Computed values

Formula, Space group, Method, Formation energy [eV/atom], observed
yttrium gallium garnet (Y3Ga5O12), -, MS2, -2.6, -
CdCl2-type nickel chloride, -, DFT-LDA, -0.8, "formation enthalpy = -75.5 kcal/mol, or -1.09 eV/atom (298 K)"
wurtzite zinc sulfide, P6_3mc, B3LYP, -1.0, "ZnS (zincblende, F-43m): formation enthalpy = -206 kJ/mol (298.15 K)"
antiferroelectric orthorhombic sodium niobate, Pbcm, HSE, -2.6, formation enthalpy = -1315.9 kJ/mol (298 K)
CuP2 (copper diphosphide), P2_1/c, OFR2, -0.1, formation enthalpy = -29 kcal/mol (298 K)
rock-salt sodium bromide, -, r2SCANh, -1.8, formation enthalpy = -361.02 kJ/mol (298.15 K)
Zn2MoO4(TeO3), P2_1, optB86b-vdW, -1.7, -
Eu3In2P4, Pnnm, vdW-DF2, -0.9, -